| formula | symmetry | functional | result | expt. |
|---|---|---|---|---|
| TbCrTeO6 | P-31c, trigonal | r2SCAN+U shifted to the HSE06 gap | long-wavelength refractive index 1.94; high-frequency dielectric constant 3.75; index of refraction n for 589 nm light 1.97; long-wavelength birefringence 0.080; birefringence at a wavelength of 589 nm 0.089; Abbe number 40 | - |
| CdS | R3m, rhombohedral | r2SCAN+rVV10 shifted to the HSE06 gap | long-wavelength refractive index 2.29; high-frequency dielectric constant 5.24; index of refraction n for 589 nm light 2.50; long-wavelength birefringence 0.004; birefringence at a wavelength of 589 nm 0.002; direct absorption edge (α = 1 μm⁻¹) 2.21 eV | CdS (P63mc): electronic permittivity 5.24, size of the birefringence 0.014 (single crystal, at 550 nm); CdS (greenockite, P63mc): refractive index 2.506 (at 589 nm) |
| C2H8AsNO3 | P21 | r2SCAN+rVV10 shifted to the HSE06 gap | long-wavelength refractive index 1.66; high-frequency dielectric constant 2.76; index of refraction n for 589 nm light 1.68; long-wavelength birefringence 0.029; birefringence at a wavelength of 589 nm 0.032; Abbe number 43 | - |
| In2GaVO6 | R3 | r2SCAN+U shifted to the HSE06 gap | long-wavelength refractive index 2.05; high-frequency dielectric constant 4.19; index of refraction n for 589 nm light 2.10; long-wavelength birefringence 0.067; birefringence at a wavelength of 589 nm 0.077; direct absorption edge (α = 1 μm⁻¹) 2.92 eV | - |